Simulation summary

formula & symmetry & functional & result \\
\hline
ZnHfSb & P4/nmm & HSE06 hybrid DFT & heat of formation -0.39 eV per atom \\
BaAl2C2 & P-3m1 & r2SCAN meta-GGA & electronic density of states near the Fermi level (within about 0.2 eV) 0.179 states/eV per atom \\
BaP & P-62m & TASK & calculated electronic band gap 1.53 eV \\
CsSrCO3F & P-6m2 & HSE06 hybrid DFT & calculated electronic band gap 6.06 eV \\